Simulation summary

compound	system	method	remark	result
six-coordinated surface site of ScF3(100)	reaction Sc(CH3)* + 2 F* → Sc vacancy + ScF2(CH3)(g) at a top Sc atom (originally bonded to 6 F), 1.62 nm² cell	r²SCAN+rVV10	not checked against measurements; includes a rearrangement of the surface; the vacancy's form may be peculiar to r2SCAN+rVV10	E_des of the etch product 4.53 eV
4H-SiC(0001), with one H on each top Si atom, after adsorbing 8.1 H per nm²	removal of one surface atom as CH4(g), 0.98 nm² cell	RPBE//r²SCAN+rVV10	not checked against measurements; a rebuilt layer, which a real surface needn't reach; an upper bound; on the hexagonally stacked one of this polytype's two terraces	E_rem, lowest value among the sites found, any ligands sourced from the surface 2.46 eV